Task: estimate the r²SCAN result for Te on a lattice site (Te_Ge) in alpha-Ge (uncharged) (remark: sensitive to a small gap between the defect's levels).
Answer: radial force constant k_r between Te and each of its 4 nearest Ge neighbours 3.4 eV/Å²